- Ba3CoNb2O9 (P-3m1), [0001]–[11-20] shear strain: +2.25%: PET-OMat-S (machine-learned potential) strain energy per atom 1.163 meV atom⁻¹, shear stress σs 1.164 GPa
- BeHg3S4 (P-43m), +1.2% biaxial strain in the (001) plane: DFT (r2SCAN) strain energy per atom 1.238 meV atom⁻¹, mean in-plane stress (negative in compression) 0.756 GPa